Calculated properties

1. Ti<sub>9</sub>O<sub>2</sub>N<sub>4</sub> [P-3c1]: r2SCAN meta-GGA bulk modulus B 231 GPa
2. LaYTi<sub>2</sub>O<sub>5</sub>S<sub>2</sub> [I4mm]: r2SCAN meta-GGA bulk modulus B 133 GPa
3. Mo8O15N [P1]: DFT (PBEsol) bulk modulus B 276 GPa
4. Ru2FeSi [Fm-3m]: r2SCAN meta-GGA bulk modulus B 270 GPa